With r2SCAN, we obtain for Na2CdCl4 [No. 65] (on the lattice of Na2CdBr4) (remark: without LO-TO splitting) a maximum zone-center phonon frequency (no LO-TO splitting) of 207 cm^-1.
Calculations on Ag2CuIn [P4/mmm] with PET-OMat-S (machine-learned potential) (remark: without LO-TO splitting) yield a maximum zone-center phonon frequency (no LO-TO splitting) of 158 cm^-1.
Calculations on CsTaN2 [Fd-3m] (on the lattice of CsVN2) with r2SCAN (remark: without LO-TO splitting) yield a maximum zone-center phonon frequency (no LO-TO splitting) of 1454 cm^-1.
Calculations on K2Na2OSe [No. 99] (-0.8% biaxial strain in the (100) plane) with r2SCAN (remark: without LO-TO splitting) yield a maximum zone-center phonon frequency (no LO-TO splitting) of 267 cm^-1.
With PET-OMat-S (machine-learned potential), we obtain for RuRhInSn [No. 216] (remark: without LO-TO splitting) a maximum zone-center phonon frequency (no LO-TO splitting) of 167 cm^-1.
Calculations on AgCuGa2 [No. 25] with PET-OMAD-S (machine-learned potential) (remark: without LO-TO splitting) yield a maximum zone-center phonon frequency (no LO-TO splitting) of 219 cm^-1.
Calculations on Pt3Au6ZnHg2 [No. 35] (+2% biaxial strain in the (100) plane) with PET-OMat-S (machine-learned potential) (remark: without LO-TO splitting) yield a maximum zone-center phonon frequency (no LO-TO splitting) of 163 cm^-1.
With PBEsol, we obtain for BeHgZnSe3 [No. 44] (on the lattice of BeHgZnS3) (remark: without LO-TO splitting) a maximum zone-center phonon frequency (no LO-TO splitting) of 565 cm^-1.
Calculations on Ca2BiIO6 [No. 146] with AM05 (remark: doubtful: it relaxed to a cell whose proportions differ from the given one's by over 8%; without LO-TO splitting) yield a maximum zone-center phonon frequency (no LO-TO splitting) of 548 cm^-1.
With PET-OMAD-S (machine-learned potential), we obtain for TaC (tantalum carbide) [No. 63] (on the lattice of TaB) (remark: without LO-TO splitting) a maximum zone-center phonon frequency (no LO-TO splitting) of 567 cm^-1.
Calculations on BaAu2SiSe2Te2 [No. 5] (on the lattice of BaAg2SiSe2Te2) with HSE06 (remark: without LO-TO splitting) yield a maximum zone-center phonon frequency (no LO-TO splitting) of 403 cm^-1.
Calculations on chalcopyrite CuBSe2 [No. 122] with r2SCAN (remark: without LO-TO splitting) yield a maximum zone-center phonon frequency (no LO-TO splitting) of 579 cm^-1.